| crystal | case | functional | remark | result |
|---|---|---|---|---|
| OH- and H-passivated Si(100)-2×1 (one of each per dimer, OH lining one side of the row and H the other) | C atom (in C3HCoNO4; bonded to O and Co; one of 3 alike) of reacted Co(CO)3(NO) (turned into C3HCoNO4 (with H from the slab, on Si)), coverage 0.85 × 10¹⁴ cm⁻² | r2SCAN ΔSCF on r2SCAN+rVV10 geometries | its lab check passed, but had no case like this; the surface is metastable, as it has a lower form; other products may be lower; less sure, as electrons probably drifted into a level that the hole pulls down | BE(C 1s) relative to E_vac of the surface prior to adsorption (single-line experimental calibration) 291.39 eV |
| hydroxylated monoclinic HfO2 (-111) facet with 2.3 terminal OH and 2.3 μ-OH groups per nm² | Cl atom (bonded to In) of intact adsorbed InCl3, coverage 0.76 × 10¹⁴ cm⁻² | PBEsol ΔSCF on r2SCAN+rVV10 geometries | its lab check passed, but had no case like this | BE(Cl 2p3/2) relative to E_vac of the surface prior to adsorption (single-line experimental calibration) 203.44 eV |
| bare (111)-oriented aluminum surface | surface Al atom (bonded to 9 Al, and to W of the adsorbate; 0.1 Å below the adsorbate-free surface's top heavy atom) beside the adsorbed product of the step WF5* → WF4* + F* (earlier: WF6 dissociates at its bond to F), coverage 0.91 × 10¹⁴ cm⁻² | r2SCAN+rVV10 | not fully relaxed in its magnetic state; may be in another magnetic state; the product may have lower forms | minimum Al–Al bond length 2.76 Å; longest Al-Al bond distance 2.92 Å; r(Al_surf–W_ads) 2.47 Å |
| SiH3N(CH3)2 + Si2Cl6 → CH3N(CH3)SiH2SiCl3 + SiHCl3 (silylation, gas phase) | - | transition-state theory with Eckart tunneling on PBE0-D3(BJ)//ωB97X-D3(BJ) | not checked against measurements | log10 k at 100 °C (high-pressure limit, k in cm³ molecule⁻¹ s⁻¹) -41.7; log10 k at 200 °C (high-pressure limit, k in cm³ molecule⁻¹ s⁻¹) -36.2; log10 k at 300 °C (high-pressure limit, k in cm³ molecule⁻¹ s⁻¹) -32.6; log10 k at 400 °C (high-pressure limit, k in cm³ molecule⁻¹ s⁻¹) -30.0 |